Calculations on a (-1 1 1)-oriented surface of Bi2Na4O5 (P-1) with r2SCAN yield a surface energy of 0.30 J/m2.
With r2SCAN, we obtain for a (10-14)-oriented surface of C2NbZr (R-3m) a surface energy of 1.58 J/m2.
With r2SCAN, we obtain for a (1 0 1)-oriented surface of La2N3W (Immm) a surface energy of 1.33 J/m2.
With r2SCAN, we obtain for the (121) surface of Ti5Ge4 (Pnma) a surface energy of 1.82 J/m2.